First-principles data

[r2SCAN molecular dynamics] m-HfO2(-111) surface, modified from bare by replacing O with 2 Cl (5.3 nm⁻²), recoil ejection of HfCl2 from the surface, kick along the outward normal to the group HfCl2 as a whole with ligands that it shared with its neighbours, which has 4 Hf-O and 2 Cl-Hf bonds to the surface and whose Hf lies 5.73 Å below the highest atom, 1.31 nm² cell at 0 K, one trajectory after a recoil of 19.99 eV (remark: may be off, as the trajectory didn't conserve energy well): outgoing polar angle θ_out of HfCl2O at the point of escape = 18 °, E_trans,∥(HfCl2O) on clearing the surface = 0.22 eV, internal kinetic energy of HfCl2O at the moment of escape = 0.48 eV, slab kinetic energy at the moment of HfCl2O escape = 5.79 eV, largest slab-atom displacement at the moment the ejected HfCl2O comes clear = 2.35 Å